Computed values

a-InGaZnO₄ model prepared by cooling at 270 K/ps, Zn atom (bonded to 4 O; 2.66 Å from the defect) at an O vacancy with one H 2.7 Å away (charge -1; as H on metal; the missing O was bonded to 1 In, 1 Ga and 1 Zn; the metals nearest to the vacant site are In at 1.3 Å, Ga at 1.6 Å, Zn at 2.7 Å, In at 3.1 Å and Ga at 3.4 Å) by DFT (r2SCAN) (remark: not checked against measurements; a learned potential made the glass; metals trap two of the electrons, and in HSE06 such forms are almost never as stable as charge +1; without the cell's charged background, about 0.2 eV higher per unit of positive charge; with the core hole its sign may differ) → initial-state Zn 1s binding-energy shift (relative to its element's mean in the defect-free film) 0.28 eV, initial-state Zn 1s binding-energy shift (relative to the same atom without the defect) 0.41 eV
bare tetragonal SrTiO3(001), TiO2-ended, ordered monolayer of the carboxylic acid C19H38O2 (R-COOH → RCOO* + H*, R = octadecyl, H* on a surface anion), 3.3 molecules per nm², 1 per cell by rev-vdW-DF2 → number of gauche bonds in the tails 0 per cell, mean number of bonds to the surface 2 per molecule, mean bond length from the molecule's O to the surface's Ti 2.05 Å
the first intermediate in the aqueous cleavage of the Si-N bond of Si(OH)3-NHSiH3 (a cluster model of silicon nitride) by HF2⁻, 2 further explicit waters, etchant at 1 mol/L, associative path; at this point: adduct by ωB97M-V/SMD//B3LYP-D4 → Si-N Wiberg bond order (bond to the leaving group) 0.74, intrinsic atomic orbital charge on the central Si 1.86 e, intrinsic atomic orbital charge on the leaving N -1.19 e, Si-F Wiberg bond order (new bond) 0.44
clean AlAs(001) with the β form of the centred (4×4) reconstruction, reaction AsH3(g) → AsH2* + H* (dissociative adsorption) at the two atoms of one dimer (bare As and bare As), site on the central dimer of its block, 1.28 nm² cell by r²SCAN+rVV10 → As-As distance at the transition state (a bond that the reaction forms) 2.93 Å, H-As distance at the transition state (a bond that the reaction forms) 1.55 Å, As-H distance at the transition state (a bond that the reaction breaks) 2.35 Å, lower bound on the transition state's imaginary frequency 529 cm-1
α-quartz silicon(IV) oxide, Cd incorporated on the Si sublattice (Cd(Si)), charge +2, spin 2, about C2 symmetry, nucleus: Si with 4 O at 1.58 to 1.68 Å, 1.68 Å from the atom with the most spin, mean of 4 alike by hybrid DFT (HSE06) (remark: a lower, rearranged state exists; the ground state is unsure) → net spin on the atom (in its Voronoi cell) -0.013 electrons, net s spin on the atom (in its PAW sphere) -0.004 electrons, net p spin on the atom (in its PAW sphere) -0.011 electrons, net d spin on the atom (in its PAW sphere) -0.003 electrons
Si diffusion along the Σ19 (116)[1-10] symmetric tilt grain boundary in bcc W by RPBE (remark: the same calculation in r2SCAN missed its lab check) → migration barrier of the pair of substitutional Si and a vacancy on W sites (along [1-10]) 1.41 eV, migration barrier of the pair of substitutional Si and a vacancy on W sites (along [33-1]) 3.34 eV, migration barrier of the Si interstitial or interstitialcy (along [1-10]) 1.18 eV
amorphous-phase Ga₂O₃, Ga atom (bonded to 5 O; 3.57 Å from the defect) at an O vacancy with one H 3.0 Å away (charge -1; as H on metal; the missing O was bonded to 3 Ga; the metals nearest to the vacant site are Ga at 1.5 Å, Ga at 1.8 Å, Ga at 2.3 Å, Ga at 3.2 Å and Ga at 3.5 Å) by DFT (r2SCAN) (remark: not checked against measurements; a learned potential made the glass; metals trap two of the electrons; without the cell's charged background, about 0.2 eV higher per unit of positive charge; with the core hole its sign may differ) → initial-state Ga 1s binding-energy shift (relative to its element's mean in the defect-free film) -0.51 eV, initial-state Ga 1s binding-energy shift (relative to the same atom without the defect) 0.17 eV
RuO₄ adsorbed on a bare GaN(101̄0) slab, coverage 1.01 per nm², reacted: split into RuO3 (on Ga and N) and O (on Ga), 1 Ru-O bond opened by rev-vdW-DF2//r²SCAN+rVV10 (remark: not checked against measurements; other products may be lower) → reactive adsorption energy from the gas (negative if exothermic) -1.89 eV
reaction Co(CH3N(CH2)CH2CH2N(CH3)CH3)* → Co* + CH3N(CH2)CH2CH2N(CH3)CH3* on Al/Co-terminated CoAl(110) precovered with 4.4 AlCl per nm², in-plane cell area 0.91 nm² by harmonic transition-state theory on r²SCAN+rVV10//rev-vdW-DF2 (remark: the same calculation in rev-vdW-DF2 missed its lab check on clean surfaces' barriers; the energy of spin polarization is rev-vdW-DF2's; a lower path may have been missed; DFT didn't follow the whole path; the slab's lower magnetic state isn't used) → log10 of the forward rate constant in s⁻¹ (200 °C) -1.6, log10 of the forward rate constant in s⁻¹ (300 °C) 0.9, log10 of the forward rate constant in s⁻¹ (400 °C) 2.7, log10 of the backward rate constant in s⁻¹ (300 °C, per site at unit coverages) 3.7
V_N–O complex near the Si₃N₄/polar GaN interface, 1.4 Å deep in a-Si₃N₄ on N-face GaN (0001̄), interface 2 by DFT (r2SCAN) (remark: one site in one model; a metastable level in HSE06; the same calculation in HSE06 missed its lab check) → transition level above valence band of GaN (0/-1) 0.87 eV
substitutional H replacing one Ti atom at a depth of 4.2 Å beneath the TiN(100) surface, H in a side position in the vacancy, including vacancy formation by rev-vdW-DF2 (remark: this method missed its lab check on pure metals; run without spin, though it may be magnetic) → substitution energy (H taken from gaseous ½ H2, Ti returned to solid Ti) 3.97 eV
θ-TaN(0001), with a full layer of NH in the places of the next N, Ta atom (in Cl3Ta; bonded to 3 Cl, and to 3 N of the surface) of the adsorbed product of the step N-TaCl4* + H → N-TaCl3* + HCl (earlier: TaCl5 binds at N-H and loses Cl as HCl), coverage 1.12 per nm² by RPBE ΔSCF on r²SCAN+rVV10 geometries (remark: its lab check passed, but had no case like this; an idealized termination; the program warned about the relaxation's electronic state; the slab is probably too thin, so it may be 0.4 eV off; its calibration, in a metal, may not carry over; the product may have lower forms; less sure for a transition metal in a compound) → core-level Ta 4f7/2 binding energy (from the Fermi level, calibrated to one measured line) 24.18 eV
metal-ferroelectric-metal stack of (111)-oriented Pca2_1 Hf₀.₅Zr₀.₅O₂ and Rh(111) electrodes at zero bias, 6 cation planes thick, ordered alloy, fcc Rh strained to fit the film, abrupt single-domain model, polarization counted from cubic fluorite, with 1/2 O removed for each outermost cation at its top interface, polarized away from the top interface by TASK on r²SCAN+rVV10 geometries (remark: not checked against measurements) → out-of-plane electric field in the film (negative if it opposes the polarization) 2.7 MV/cm
MoO₂F₂* dissociation to MoOF₂* + O* on CH₃/Mo(110) with 7.1 CH₃ species/nm², in-plane cell area 1.12 nm² by harmonic transition-state theory on r²SCAN+rVV10//rev-vdW-DF2 (remark: the same calculation in rev-vdW-DF2 missed its lab check on clean surfaces' barriers; may be too fast, as any rise to the separated fragments isn't counted) → log10 of the forward rate constant in s⁻¹ (200 °C) 3.6, log10 of the forward rate constant in s⁻¹ (300 °C) 5.3, log10 of the forward rate constant in s⁻¹ (400 °C) 6.5, log10 of the reaction probability per collision from the gas (300 °C, if the layer doesn't block it) 0.0
fluorinated (1̄11) face of monoclinic-phase HfO₂ carrying 18.3 fluorine atoms per square nanometer, C atom (bonded to H and 3 F) of intact adsorbed CHF3, coverage = 0.76/nm2 by r²SCAN ΔSCF on r²SCAN+rVV10 geometries (remark: its lab check passed, but had no case like this; the surface is metastable, as it has a lower form) → core-level C 1s binding energy (from the vacuum level of the adsorbate-free surface, calibrated to one measured line) 298.79 eV
Al(CH₃)₂Cl* → Al(CH₃)Cl* + CH₃* over Al₃Sc(111) terminated by Al and Sc, cyclopentadienyl precoverage 3.0 nm⁻², in-plane cell area 2.03 nm² by rev-vdW-DF2 (remark: the surface itself rearranges; may include a further rebuilding of the surface) → Al-C distance in the transition state (breaking bond) 2.52 Å, magnitude of the transition state's imaginary frequency (rigid slab) 62 cm-1, net Bader charge on the adsorbate in the transition state -1.19 e, zero-point correction to the forward barrier -0.02 eV
one Pb atom on free-standing pristine monolayer InSe, at the transition state for passing through by r²SCAN+rVV10 → distance from the sheet's mid-plane 1.14 Å
the gas-phase protolysis W(CH3)6 + HBr → W(CH3)5Br + CH4 by ωB97X-D3(BJ) → W-Br distance (new bond in the first product) 2.47 Å, W-Br Mayer bond order (new bond in the first product) 1.01, Hirshfeld charge on the W in the first product 0.61 e, H-C distance (new bond in the second product) 1.10 Å, H-C Mayer bond order (new bond in the second product) 1.00
adsorbed platinum cluster of 5 atoms on single-layer MoSe₂, energetically preferred 3D or upright adsorption geometry by r²SCAN+rVV10 → shortest Pt-Pt distance within the cluster 2.53 Å, shortest distance to a surface Se atom 2.33 Å, net Bader charge on the cluster -0.28 e, net Hirshfeld spin moment on the cluster 1.8 μB, adhesion energy against the free cluster frozen in this shape (positive if bound) 4.89 eV
amorphous form of HfF₄, ligand transfer F* + Zn(C2H5)2 → C2H5* + ZnF(C2H5), which hands C2H5 to a top Hf atom (originally bonded to 6 F), surface area of 1.39 nm² per cell by transition-state theory on r²SCAN+rVV10 (remark: this method missed its lab check on barriers; one site of one small amorphous model; the products lie above the transition state) → log10 of the rate constant of crossing the barrier in s⁻¹ (from the adsorbed state, 150 °C) 10.1, log10 of the rate constant of crossing the barrier in s⁻¹ (from the adsorbed state, 250 °C) 10.6, log10 of the rate constant of crossing the barrier in s⁻¹ (from the adsorbed state, 350 °C) 10.9
aqueous cleavage of the Si-O bond of Si-OH at a corner of the cube Si8O12, whose other corners bear H (a cluster model of SiO2) by HF, 3 added explicit waters, c(etchant) = 1 mol/L, along the associative path by ωB97M-V/SMD//B3LYP-D4 (remark: this method missed its lab check) → electronic energy of the first transition state relative to the separated reactants (Si-F forms and 2 H transfers) -1.0 kJ/mol, electronic energy of the first intermediate relative to the separated reactants (adduct) -9.5 kJ/mol, electronic energy of the second transition state relative to the separated reactants (2 H transfers) 6.2 kJ/mol, electronic energy of the second intermediate relative to the separated reactants (adduct) -20.6 kJ/mol, electronic energy of the third transition state relative to the separated reactants (Si-O breaks) -19.8 kJ/mol
H-covered 4H-SiC(000-1), reaction NH2(g) + H* → NH3(g) (abstraction by a radical) at a surface C atom, 0.98 nm² cell by r²SCAN+rVV10 → change in the cell's outward dipole (at the transition state, from the surface before the step) -0.14 e Å, change in the cell's outward dipole (after the step, with any gaseous product gone, from the surface before the step) -0.05 e Å
amorphous HfO₂ layer between (001)-oriented TaN electrodes with an additional 4.8 oxygen atoms per square nanometre, Ta atom (bonded to 5 N at 2.17 to 2.27 Å and 1 Ta at 2.85 Å; 2.1 Å from the defect's centre; 4.5 Å into the electrode from the electrode's other outer plane) at an N vacancy (4.4 Å into the electrode from the electrode's outer plane) in a stack by r²SCAN ΔSCF (remark: atoms' shifts narrowly missed their lab check; one small model of the interface; the stack has a lower, rebuilt form) → core-level Ta 4f binding-energy shift (relative to the same atom without the defect) -0.57 eV
a Ga vacancy near the interface of SiO2 on the polar faces of GaN, 5.9 Å into the GaN from interface 1, the Ga face, (0001), of GaN against SiO2, at a site bonded to 4 N by hybrid DFT (HSE06) (remark: one site in one model) → net spin moment (charge state -2) 1 μB, shortest distance across the vacancy, N-N (charge state -2) 3.43 Å, largest Hirshfeld spin of one atom, on N (charge state -2) 0.75 μB
bare β-Si3N4(0001), Mo atom (bonded to 6 C, and to Si of the surface) of intact adsorbed Mo(CO)6, coverage 0.67 per nm² by PBEsol ΔSCF on r²SCAN+rVV10 geometries (remark: its lab check passed, but had no case like this; the surface is metastable, as it has a lower form; its calibration, in a metal, may not carry over; at best metastable, as a reacted form is lower; less sure for a transition metal in a compound) → core-level Mo 3d5/2 binding energy (from the vacuum level of the adsorbate-free surface, calibrated to one measured line) 234.07 eV
an O vacancy near the interface of amorphous HfO2 on monolayer WSe2, 5.2 Å into the amorphous HfO2 from interface 1, at a site bonded to 4 Hf by HSE06+D3(BJ) (remark: one site in one model; a metastable level; a nearby site is lower; a lower state of another sort isn't counted; a lower structure may be missing; this method missed its lab check) → transition level above valence band of monolayer WSe2 (+2/+1) 1.33 eV, transition level below conduction band of monolayer WSe2 (+2/+1) 0.42 eV, transition level above valence band of amorphous HfO2 (+2/+1) 3.67 eV, transition level below conduction band of amorphous HfO2 (+2/+1) 1.88 eV
HF₂⁻ attack on SiH(SiH₃)(OH)-H (a cluster representing silicon) with Si–H cleavage in water, 3 added explicit waters, c(etchant) = 1 mol/L, along the associative path by PBE0-D3(BJ)/SMD//B3LYP-D4 (remark: this method missed its lab check) → Gibbs energy barrier at 25 °C (largest rise from the reactants or any minimum reached first) 58.0 kJ/mol, log10 of the Eyring rate per bond in s⁻¹ (25 °C, 1 mol/L of etchant) 2.6
excess boron atom in a-Ru₅₀Ta₅₀, avg. over cells, w/o ZPE by RPBE on rescaled r²SCAN geometries (remark: not checked against measurements; one hop may have a higher saddle; an unconverged hop may be higher; a learned potential made the glass) → activation energy of permeation (per atom, from α-rhombohedral B) 0.61 eV, activation energy of diffusion 1.84 eV
(111)-oriented CuO with a clean surface, reaction Cu* + 2 HCl(g) + NH3(g) → Cu vacancy holding 2 H + CuCl2(NH3)(g) at a top Cu atom (originally bonded to 3 O), surface area of 1.39 nm² per cell by HSE06-D3(BJ)//r²SCAN+rVV10 (remark: not checked against measurements; another spin state is close in energy; r2SCAN+rVV10 distorts this crystal's cell) → overall reaction energy per atom removed -1.67 eV
vacancy-compensated C-doped ZrO₂ (monoclinic, P21/c) with 1.56% C on anion sites and 1.56% vacancies on O sites, Zr₃₂CO₆₂ cell at its equilibrium lattice parameters by r²SCAN+rVV10 → effective coordination number of Zr 6.6, mean bond length of Zr 2.143 Å, effective coordination number of O 3.4, mean bond length of O 2.143 Å, effective coordination number of C 3.9, mean bond length of C 2.159 Å
ruthenia (#136), rutile type, tensile loading in the [110] direction, transverse and shear stresses relaxed by DFT (r2SCAN) (remark: run without spin, though a magnetic state lies lower at the highest stress; past the first instability in r2SCAN) → distance between the Ru-O neighbours that the load stretches most (at 5% tensile strain) 2.014 Å, distance between the Ru-O neighbours that the load stretches most (at 6.2% tensile strain) 2.035 Å, distance between the Ru-O neighbours that the load stretches most (at 7.5% tensile strain) 2.055 Å, distance between the Ru-O neighbours that the load stretches most (at 8.8% tensile strain) 2.067 Å, distance between the Ru-O neighbours that the load stretches most (at 9.4% tensile strain) 2.065 Å
amorphous ternary oxide containing gallium and zinc in a mole ratio of 1 to 2, O atom (bonded to 4 Zn at 1.88 to 2.06 Å), melt-quench model no. 5, without defects by r²SCAN with semicore states (remark: such values missed their lab check; a learned potential made the glass; the sign means little, as η is near 1) → quadrupole coupling C_Q of ¹⁷O -1.01 MHz